Computed values

- H-covered 4H-SiC(000-1) with one adatom bound to each topmost C, etch step (*Si)3CH + HF(g) + H2O(g) → (*Si)3CF + H2(g) + H2O(g) (HF replacing H, with H2O as the proton's relay), computational cell spanning 0.98 nm² in the surface plane: r²SCAN+rVV10 (remark: on the hexagonally stacked one of this polytype's two terraces) length of the newly formed C–F bond in the product 1.46 Å